Calculations on the Si0.28125Ge0.625Sn0.09375/Ge heterojunction grown on Ge(001) with HSE06+SOC yield a conduction band lineup (second layer measured from the first layer) of -0.039 eV, a valence band lineup (first layer measured from the second layer) of -0.088 eV, a theoretical band gap Eg of the first layer of 0.843 eV and a theoretical band gap Eg of the second layer of 0.716 eV.
Calculations on the InAs/InAsP (P fraction 0.625) heterojunction grown on GaAs0.375Sb0.625(001) with HSE06+SOC yield a conduction band lineup (second layer measured from the first layer) of 0.296 eV, a valence band lineup (first layer measured from the second layer) of 0.330 eV, a theoretical band gap Eg of the first layer of 0.319 eV and a theoretical band gap Eg of the second layer of 0.945 eV.
With a dielectric-dependent hybrid+SOC, we obtain for the AgTa0.75Nb0.25O3/Sr0.5Ca0.5Hf0.25Sn0.75O3 heterojunction grown on SrTiO3(001) (remark: this method failed a lab check: barrier for electrons) a conduction band lineup (second layer measured from the first layer) of 1.560 eV.
Calculations on the InAlN (In fraction 0.125)/GaN heterojunction grown on AlN(0001) with HSE06+SOC yield a conduction band lineup (second layer measured from the first layer) of -0.580 eV, a theoretical band gap Eg of the first layer of 4.462 eV and a theoretical band gap Eg of the second layer of 3.325 eV.